cobalt (space group P63/mmc, #194), (0001) cleavage through a layer of interstitial O, 1 O per 4 primitive in-plane unit cells (planar density 4.78 × 10¹⁴ cm⁻²), electrically neutral cell, fracture plane between layers initially 1.98 Å apart; DFT (PBEsol) (remark: not checked against measurements); segregation energy per O atom from the bulk to the relaxed fracture surface (negative for an embrittler) -2.81 eV; relative change in relaxed cleavage energy compared with the pristine crystal -42.4 %; energy per unit cross-sectional area to cleave into two relaxed surfaces 2.92 J m-2